First-principles data

HSE06 hybrid DFT gives orthorhombic BiCs3SbY (Pbcm, orthorhombic) a calculated smallest direct band-gap energy E_g,dir of 1.08 eV and a calculated fundamental gap including spin–orbit effects of 0.91 eV. HSE06 hybrid DFT gives hexagonal BiCsO3 (P63/mmc, hexagonal) a calculated smallest direct band-gap energy E_g,dir of 2.82 eV.